First-principles data

Q: What does r²SCAN+U give for CuScO$_3$ (R3c)?
A: The crystallographic density D$_x$ is 4.97 g/cm3 and the energy above the convex hull of competing phases is 130 meV per atom.

Q: What does r²SCAN+rVV10 give for ordered Mg$_{0.5}$Zn$_{0.5}$Se (P$\bar{4}$m2)?
A: The crystallographic density D$_x$ is 4.25 g/cm3, the energy above the convex hull of competing phases is 30 meV per atom and the atomization energy per atom is 3.35 eV atom⁻¹.

Q: What does r²SCAN give for Sr$_3$PdO$_4$ (Pbam)?
A: The crystallographic density D$_x$ is 5.44 g/cm3, the energy above the convex hull of competing phases is 171 meV per atom and the atomization energy per atom is 4.89 eV atom⁻¹.

Q: What does r²SCAN give for MnNi$_2$Pt (P4/mmm)?
A: The crystallographic density D$_x$ is 12.15 g/cm3, the energy above the convex hull of competing phases is 22 meV per atom, the atomization energy per atom is 4.91 eV atom⁻¹ and the electronic DOS g(E$_F$) is 0.47 per eV per atom.